DFT results

zircon-type HfSiO<sub>4</sub>, substitutional gold impurity at the silicon site (Au<sub>Si</sub>) by r²SCAN -> distance from the Au atom to its nearest neighbour, O (charge -2) 1.92 Å, displacement of the Au atom from the lattice site (charge -2) 0.73 Å, distance from the Au atom to its nearest neighbour, O (charge -3) 1.94 Å, displacement of the Au atom from the lattice site (charge -3) 0.91 Å
Aurivillius-phase SrBi<sub>2</sub>Ta<sub>2</sub>O<sub>9</sub> (Cmc2<sub>1</sub>), gold interstitial defect (Au<sub>i</sub>) by r²SCAN -> distance from the Au atom to its nearest neighbour, O (charge +5) 1.99 Å, distance from the Au atom to its nearest neighbour, O (charge +3) 1.99 Å, distance from the Au atom to its nearest neighbour, O (charge +1) 2.00 Å, distance from the Au atom to its nearest neighbour, O (charge -1) 2.57 Å
Pb<sub>2</sub>ZrTiO<sub>6</sub> (R3m), gold interstitial defect (Au<sub>i</sub>) by r²SCAN -> distance from the Au atom to its nearest neighbour, O (charge +5) 2.01 Å, distance from the Au atom to its nearest neighbour, O (charge +3) 2.01 Å, distance from the Au atom to its nearest neighbour, O (charge +1) 2.06 Å, distance from the Au atom to its nearest neighbour, O (charge -1) 2.42 Å